Simulation summary

copper iron diselenide [No. 111] / r2SCAN meta-GGA / maximum on-site magnetic moment: 3.29 Bohr magnetons / saturation magnetisation μ_0M_s: 0.00 T
RbFeF3 [No. 123] / r2SCAN+rVV10 / maximum on-site magnetic moment: 3.40 Bohr magnetons / saturation magnetisation μ_0M_s: 0.00 T / energy gain of the FM state over the most stable alternative spin configuration: -72 meV per magnetic atom; vs lab value: RbFeF3 (Pm-3m): ordered moment = 4.6 μB (for Fe); RbFeF3 (phase not stated): saturation moment per atom = 0.103 μB (1.46 K, weak spontaneous moment)
MnCo [No. 221] / DFT (PBE) / maximum on-site magnetic moment: 2.77 Bohr magnetons / saturation magnetisation μ_0M_s: 2.02 T / Fermi-level spin polarization magnitude: 83 % / energy gain of the FM state over the most stable alternative spin configuration: 60 meV per magnetic atom
GdPt2Si [Pnma] / r2SCAN meta-GGA / maximum on-site magnetic moment: 7.05 Bohr magnetons / saturation magnetisation μ_0M_s: 1.18 T / Fermi-level spin polarization magnitude: 19 % / energy gain of the FM state over the most stable alternative spin configuration: 6 meV per magnetic atom
Mn2Rh3Ge [No. 71] / r2SCAN+rVV10 / maximum on-site magnetic moment: 3.93 Bohr magnetons / saturation magnetisation μ_0M_s: 1.30 T / Fermi-level spin polarization magnitude: 53 % / energy gain of the FM state over the most stable alternative spin configuration: 27 meV per magnetic atom
RbRuBrF5 [No. 2] / r2SCAN+rVV10 / maximum on-site magnetic moment: 1.55 Bohr magnetons / saturation magnetisation μ_0M_s: 0.00 T / energy gain of the FM state over the most stable alternative spin configuration: -10 meV per magnetic atom
Be2FeAlO4 [No. 164] / r2SCAN+U (remark: the magnetic order is undecided) / maximum on-site magnetic moment: 2.96 Bohr magnetons / saturation magnetisation μ_0M_s: 0.52 T / Fermi-level spin polarization magnitude: 100 % / energy gain of the FM state over the most stable alternative spin configuration: 0.0 meV per magnetic atom
Cu2CdO4 [No. 227] / r2SCAN+rVV10 / maximum on-site magnetic moment: 1.02 Bohr magnetons / saturation magnetisation μ_0M_s: 0.60 T / energy gain of the FM state over the most stable alternative spin configuration: 6 meV per magnetic atom
Ba3Mn2Fe2O8 [No. 1] / r2SCAN meta-GGA / maximum on-site magnetic moment: 3.73 Bohr magnetons / saturation magnetisation μ_0M_s: 0.00 T / energy gain of the FM state over the most stable alternative spin configuration: -304.1 meV per magnetic atom
Y2MnO4 [No. 139] / r2SCAN+U / maximum on-site magnetic moment: 3.88 Bohr magnetons / saturation magnetisation μ_0M_s: 0.00 T / energy gain of the FM state over the most stable alternative spin configuration: -49 meV per magnetic atom
CdV2O2Cl4 [No. 14] / r2SCAN+rVV10 / maximum on-site magnetic moment: 1.48 Bohr magnetons / saturation magnetisation μ_0M_s: 0.00 T / energy gain of the FM state over the most stable alternative spin configuration: -16 meV per magnetic atom
Sr3GdMn2O8 [No. 38] / r2SCAN meta-GGA (remark: the magnetic order is undecided) / maximum on-site magnetic moment: 6.87 Bohr magnetons / saturation magnetisation μ_0M_s: 0.00 T / Fermi-level spin polarization magnitude: 100 % / energy gain of the FM state over the most stable alternative spin configuration: 0.0 meV per magnetic atom